Calculated properties

## non-crystalline InGaZnO$_{4}$ formed by cooling at 3 kelvin per picosecond, Zn atom (bonded to 4 O; 2.90 Å from the defect) at an O vacancy holding two H (charge +2; as one H on metal and a hydroxyl; the missing O was bonded to 1 In, 1 Ga and 1 Zn; nearest metals In at 2.0 Å, Ga at 2.0 Å, Zn at 2.5 Å, Zn at 2.9 Å and Ga at 2.9 Å)
DFT-r2SCAN results
remark: not checked against measurements; a learned potential made the glass; without the cell's charged background, about 0.2 eV higher per unit of positive charge; with the core hole its sign may differ
initial-state Zn 1s core-level shift (CLS) from the mean Zn binding energy in the defect-free film: 0.15 eV
ΔE$_{B}$(Zn 1s, initial state) with respect to the same site in the defect-free cell: 0.01 eV